DFT results

At the r2SCANh level, triclinic Al₃BiGa₂₈O₄₈ (#1) shows a heat of formation of -2.17 eV per atom.
According to hybrid DFT (HSE06), rhombohedral BiGa₁₆La₁₅O₄₈ (#155) has a heat of formation of -2.71 eV per atom.